According to ωB97M-V//ωB97X-D3(BJ), gaseous MoCl5(OSiMe3) (name: pentachloro(trimethylsiloxo)molybdenum) (remark: not checked against measurements; far from the other functionals) has an electron affinity (vertical) of 4.45 eV, an electron affinity E(optimized neutral) − E(optimized anion) of 4.77 eV and a vertical electron detachment energy of the anion of 4.94 eV.